Simulation summary

Pd4Rh (R-3m), neutral Pd-site vacancy (next to 12 Pd), 35-atom cell, Pd-rich
functional: DFT (r2SCAN)
E_form: 1.3 eV

PbC4O4 (I41/amd), neutral C-site vacancy (2-fold site), 36-atom cell, from the pure elements
functional: mBEEF
remark: doubtful: it includes the strain energy of another functional's geometry
E_form: 1.8 eV